1. CrB-type NbB (space group Cmcm), +3% biaxial strain in the (010) plane, other dimensions held: DFT-PBEsol N(E) within ~0.2 eV of EF 0.242 states/eV per atom, average electron speed at the Fermi level 5.510 10⁵ m/s, strain energy Es 40.71 meV atom⁻¹, average in-plane normal stress (+ tensile, − compressive) 18.34 GPa
2. ordered Ba2Sr0.5Ca0.5NBi (space group Cmmm): SevenNet-0 (machine-learned potential) (remark: without LO-TO splitting) maximum zone-center phonon frequency (no LO-TO splitting) 337 cm⁻¹